Cd2GeS4 (I-42m)
functional: r2SCAN meta-GGA
net magnetic moment: 0.00 μB per atom

Mg32WPt16Sn15 (Fmm2)
functional: r2SCAN meta-GGA
net magnetic moment: 0.05 μB per atom